DFT results

1. substitutional Ti on the Co site at the coincidence-site interface of Si-terminated CoSi2(111) and Ta-terminated WC-structured TaN(0001), areal solute density 1/0.86 nm⁻², commensurate 7:12 surface cells, θ = 10.9°, ε(TaN) = -2.2%, -2.2%: r2SCAN (remark: not checked against measurements; an idealized interface, with no sites tried inside the TaN; the conductor would break within itself first) free-surface segregation energy from its most stable form, off the lattice sites beside an empty Co site, in bulk CoSi2 (negative if bound) (solute on the CoSi2 fracture surface) -0.35 eV